Computed values

tetragonal MgHgSi₂As₄ (I4̄), (001) slab, half a layer of HgSi termination above 2 As, from the bulk band edges by r²SCAN → E_vac − E_CBM 4.09 eV
monoclinic Cu₂HgIn₂S₅ (Cm), Hg-on-In antisite (Hg_{In}), lattice site 2a (0.79 0 0.81), growth environment most favourable for its incorporation by r2SCAN with HSE06 band edges → formation energy at the VBM for charge state 0 0.51 eV, formation energy at the VBM for charge state -1 0.54 eV
Sr2VN3 (C2/c), S on N's site, site 8f at 0.22 0.34 0.37 by r2SCAN with HSE06 band edges (remark: further charges may be stable) → ε(+/0) − E_v 2.03 eV, E_c − ε(+/0) 0.50 eV
Y3Au3Sb4 (I-43d), interstitial H, in the growth that favours it most by r2SCAN with HSE06 band edges → ΔH_f (E_F = E_VBM + E_g/2) 1.30 eV